Simulation summary

La3Cr2AmV2O12 (space group P2, monoclinic) by HSE06 => maximum absolute local magnetic moment on Am (atomic-sphere integration) 5.57 μ_B, maximum absolute local magnetic moment on Cr (atomic-sphere integration) 2.38 μ_B, maximum absolute local magnetic moment on V (atomic-sphere integration) 1.45 μ_B
CoPdAu (space group P4/nmm) by r²SCAN => L* (CIELAB colour) 84, CIE a* 1, b* 6, CIE 1976 a,b chroma 6
Mn4Se2S3 (space group C2/m, monoclinic) by r²SCAN => plasma energy ħω_p 2.35 eV, root mean square (RMS) electron velocity on the Fermi surface 3.69 ×10⁵ m/s, λ × ρ0 35.0 ×10⁻¹⁶ Ω m², min. plasma freq. 1.86 eV, largest intraband plasma frequency 2.68 eV, ρλ product along the best axis 28.5 ×10⁻¹⁶ Ω m²
Y3Ir2Ag (space group P4/mmm) by r²SCAN => total DOS at the Fermi energy calculated with SOC 0.55 per eV per atom